Task: estimate the r²SCAN + T-matrix and Boltzmann transport result for W on Al's site in wurtzite AlN (P63mc) (charge +1, 2 unpaired electrons, no free-carrier scattering, 1e20 defects/cm³, 300 K, relaxation-time approximation) (remark: this method missed its lab check on dopants that give free carriers; the defect's scattering is probably a little low; leaves out scattering by the defect's spin or reorientation).
Answer: frequency at which the cumulative κ_L reaches 50% of its total 7.2 THz and phonon mean free path Λ corresponding to a normalized cumulative thermal conductivity of 50% 46 nm

Q: What does transition-state theory on optB88-vdW//r²SCAN+rVV10 give for MoOF4 adsorbed on a full inhibitor layer of (dimethylamino)trimethylsilane (bound by SiMe3(NMe2) → SiC5H14N* + ½ H2; 2.0 per nm²), less one molecule per cell, on bare (110) face of tungsten (1.48 nm² cell, gas at 10 Pa) (remark: not checked against measurements; with estimated vibrations)?
A: The log10 of the equilibrium fractional coverage of the molecular (non-dissociated) precursor state at 400 °C, ignoring its reactions is 0.0.

Q: What does HSE06-D3//r²SCAN+rVV10 give for atomic N adsorbed on chlorinated monoclinic HfO2(-111), with 2.3 terminal Cl and 6.9 bridging Cl per nm² (coverage 0.76 per nm²) (remark: not checked against measurements; at best metastable, as a reacted form is lower in r2SCAN+rVV10)?
A: The electronic adsorption energy ΔE_ads, exothermic negative is -0.83 eV and the adsorption energy E_ads, with ½ E(N₂) as the adsorbate reference is 4.07 eV.

Task: estimate the RPBE//rev-vdW-DF2 result for CH adsorbed on Si-terminated tetragonal MoSi2(112) precovered with 7.3 Si per nm² (1.24 nm² cell) (remark: the same calculation in rev-vdW-DF2 missed its lab check on clean surfaces; the surface itself rearranges; the search may have missed a lower arrangement of the layer).
Answer: ΔE_ads relative to the clean surface (positive = weaker adsorption) 0.36 eV

Task: estimate the PBEsol ΔSCF on r²SCAN+rVV10 geometries result for an N atom (bonded to 2 C and Al, and to Si of the surface; one of 2 alike) of intact adsorbed Al(NMe2)3 on clean Si(100)-p(2×2) with buckled dimers (coverage 0.85 per nm²) (remark: its lab check passed, but had no case like this).
Answer: binding energy E_b of the nitrogen 1s level with respect to the vacuum level of the surface without adsorbates (calibrated to one measured line) 404.70 eV

Task: estimate the ωB97M-V//ωB97X-D3(BJ) result for the gas-phase dissociation PHBr → PH + Br (remark: not checked against measurements).
Answer: bond dissociation energy D_0 2.73 eV

Task: estimate the ωB97X-D3(BJ) result for gaseous Al(iBu)2 (name: diisobutylaluminium).
Answer: centre-to-ligand Al–C distance 1.981 Å and C–Al–C interatomic angle 118 degrees

Q: What does CCSD(T)//ωB97X-D3(BJ) give for ion-pair dissociation of gaseous B(SiH₃) into B⁺ and SiH₃⁻ by electron impact (remark: not checked against measurements; a structure keeps a stray imaginary mode)?
A: The thermochemical onset at 0 K is 9.38 eV.